First-principles data

When an H atom (neighbours Ga at 1.67 Å (which has 4 O), In at 2.03 Å (5 O); nearest O at 2.49 and 2.50 Å) at an O vacancy holding two H (charge 0; as two H on metals; the missing O was bonded to 2 In, 1 Ga and 1 Zn; nearest metals Ga at 2.1 Å, In at 2.2 Å, Zn at 2.3 Å, In at 2.5 Å and Zn at 3.2 Å) in InGaZnO4 in the amorphous phase is calculated with r²SCAN (remark: such values missed their lab check, which had only other elements; a learned potential made the glass), the quadrupole coupling C_Q of ²H is 0.049 MHz and the field-gradient asymmetry η is 0.61.